Calculated properties

BEEF-vdW on rev-vdW-DF2 geometries run on clean AlN(10-10) surface, ordered monolayer of the phosphonic acid C12H27O3P (R-PO(OH)2 → RPO3H* + H*, R = dodecyl, H* on a surface anion), 2.59 molecules per nm², 2 per cell (remark: not checked against measurements; protons moved, so the layer isn't quite the equation's product) finished: reaction energy per molecule relative to the uncoated surface and gas-phase molecules (negative = favorable) = -6.93 eV
r2SCAN + one-dimensional multiphonon theory with HSE06 coupling run on monoclinic HfO2, complex of Y on the Hf site and H in an interstitial position (Y(Hf)–H(i)), net spin 1 μB at charge -1 and 0 μB at charge -2, in a metastable form at charge -2 (remark: one charge is never the lowest (negative U); the pair isn't bound at some charges; one charge would lose its carrier to a band; such values missed their lab check badly, and real capture can be far faster) finished: direct non-radiative multiphonon capture cross-section for electrons at 300 K, defect initially in charge state -1 = 4e-22 cm²
LAK on r2SCAN geometries run on amorphous In-Ga-Zn oxide (In:Ga:Zn = 3:2:1), O atom (bonded to 3 In and 1 Zn; 3.59 Å from the defect) at an O vacancy holding one H (charge -1; as H on metal; the missing O was bonded to 1 In, 2 Ga and 1 Zn; nearest metals Ga at 1.8 Å, In at 1.9 Å, Ga at 2.3 Å, Zn at 2.3 Å and Ga at 3.5 Å) (remark: such values missed their lab check; a learned potential made the glass; metals trap two of the electrons, and in HSE06 such forms are almost never as stable as charge +1) finished: C_Q(¹⁷O) = 2.23 MHz
HISS run on Ga dangling bond with three N back-bonds plus an added O atom near the interface between Si3N4 and the polar faces of GaN, 0.6 Å into the GaN from interface 1, the Ga face, (0001), of GaN against Si3N4 (remark: one site in one model; shallow levels aren't counted; a lower structure may be missing; the passivant also bonds to other atoms; the defect moves or rebonds away from this site) finished: energetically favoured charge state with EF at the top of the GaN valence band = 1 e, stable charge state at the CBM of GaN = -1 e
r2SCAN+rVV10 run on initially bare amorphous Al2O3, after adsorbing 7.2 HCl per nm², 1.11 nm² cell (remark: a rebuilt layer, which a real surface needn't reach; from a provisional projection; one patch of a glass that a learned potential made) finished: mean O–Al back-bond ICOHP on the unmodified surface (bonds that stay intact, surface O later lifted and bonded to 1 added H) = -6.84 eV
ωB97M-V//ωB97X-D3(BJ) run on ligand redistribution BBr3(g) + Al(C2H5)3(g) → BBr2CH2CH3(g) + Al(C2H5)2Br(g) finished: transmission coefficient κ (Eckart tunneling, highest TS, 100 °C) = 1, transmission coefficient κ (Eckart tunneling, highest TS, 200 °C) = 1, transmission coefficient κ (Eckart tunneling, highest TS, 300 °C) = 1, transmission coefficient κ (Eckart tunneling, highest TS, 400 °C) = 1
DD-PBE0 on HSE06 geometries run on rutile (TiO2), Mo on the Ti site (Mo(Ti)), charge -1, spin 3/2, about D2h symmetry, nucleus: Ti with 6 O at 1.90 to 2.01 Å, 2.95 Å from the atom with the most spin, mean of 2 alike finished: site spin magnetisation (Voronoi-cell integration) = 0.063 electrons
r²SCAN run on Ni2Si [Pnma, No. 62], Re on the Si site (Re(Si)) (remark: not checked against measurements) finished: solution energy of Re relative to bulk Re and bulk Si = 3.36 eV